Simulation summary

Within HSE06 hybrid DFT, trigonal Sn3Ti2S4Se6 in No. 156 is found to have a calculated direct band gap of 0.455 eV.